In₂GaS₄ (#156); DFT-LDA; average DOS within approximately ±0.2 eV of the Fermi level 0.437 states/eV per atom